First-principles data

We ran r2SCAN-D4//ωB97X-D3(BJ) on the gas-phase dissociative ionization e⁻ + HfPh(OMe)3 → Hf(OMe)3 + Ph⁺ + 2 e⁻ (remark: not checked against measurements) and found that its thermochemical threshold energy at 0 K is 11.81 eV.

When the gas-phase dissociative ionization e⁻ + MoO2(Me-amd) → MoO(Me-amd)⁺ + O + 2 e⁻ (Me-amd: N,N'-dimethylacetamidinato) is calculated with ωB97M-V//ωB97X-D3(BJ) (remark: not checked against measurements), the thermochemical threshold energy at 0 K is 12.97 eV.

When dissociative electron attachment to gas-phase InH₂(OH) yielding H⁻ and InH(OH) is calculated with ωB97M-V//ωB97X-D3(BJ) (remark: not checked against measurements), the thermochemical threshold energy at 0 K is 2.21 eV.

We ran B2GP-PLYP-D3(BJ)//ωB97X-D3(BJ) on the gas-phase dissociative ionization e⁻ + GaBr3(NCMe) → GaBr3 + MeCN⁺ + 2 e⁻ (NCMe: acetonitrile) (remark: not checked against measurements) and found that its thermochemical threshold energy at 0 K is 12.95 eV.

When the reaction Co(O)H(g) + e⁻ → CoO⁺(g) + H(g) + 2e⁻ is calculated with CCSD(T)//ωB97X-D3(BJ) (remark: not checked against measurements; some of this molecule's thresholds have a large triples correction), the thermochemical threshold energy at 0 K is 11.18 eV.

When dissociative electron attachment to gas-phase HfCl₄(C₂H₄) yielding Cl⁻ and HfCl₃(C₂H₄) is calculated with B2GP-PLYP-D3(BJ)//ωB97X-D3(BJ) (remark: not checked against measurements), the thermochemical threshold energy at 0 K is 0.69 eV.

We ran PBE0-D3(BJ)//ωB97X-D3(BJ) on the gas-phase dissociative ionization e⁻ + C2F3Br → CFBrCF + F⁺ + 2 e⁻ (parent molecule: bromotrifluoroethylene) and found that its thermochemical threshold energy at 0 K is 22.74 eV.

We ran CCSD(T)//ωB97X-D3(BJ) on the ionizing collision of an electron with a free LaFCl₂ molecule producing LaFCl + Cl⁺ + 2e (remark: not checked against measurements) and found that its thermochemical threshold energy at 0 K is 18.19 eV.

We ran PBE0-D3(BJ)//ωB97X-D3(BJ) on the gas-phase ion-pair formation e⁻ + InH(NMe3) → In(NMe3)⁺ + H⁻ + e⁻ (remark: not checked against measurements) and found that its thermochemical threshold energy at 0 K is 6.67 eV.

We ran B2GP-PLYP-D3(BJ)//ωB97X-D3(BJ) on the reaction CF₃SO₃H(g) + e⁻ → CF₂SO₂OH⁺(g) + F(g) + 2e⁻ (parent molecule: trifluoromethanesulfonic acid) (remark: not checked against measurements) and found that its thermochemical threshold energy at 0 K is 14.12 eV.

When the gas-phase dissociative electron attachment e⁻ + SiCl2(NMe2) → SiCl2⁻ + NMe2 is calculated with r2SCAN-D4//ωB97X-D3(BJ) (remark: not checked against measurements), the thermochemical threshold energy at 0 K is 0.99 eV.

We ran PBE0-D3(BJ)//ωB97X-D3(BJ) on the gas-phase dissociative ionization e⁻ + SnMe(NH2) → Sn(NH2)⁺ + CH3 + 2 e⁻ (remark: not checked against measurements) and found that its thermochemical threshold energy at 0 K is 9.04 eV.